crystal  system  functional  average interatomic distance in the bonds that stretch [Å]
α-cristobalite SiO2(101) with 4.9 single silanols per nm²  band of the Si-O stretch of OH bonded to Si (mixed with the bend of OH bonded to Si; motion of the slab's own bonds; the higher in wavenumber of 2 such; 2 modes per cell) at the reacting site before the step O-SiMe3* + AlMe2(OiPr) → O-AlMe(OiPr)* + SiMe4 (earlier: SiMe3(NMe2) binds at O-H and loses NMe2 as HNMe2), 1.6 nm² cell  DFT (PBEsol)  1.635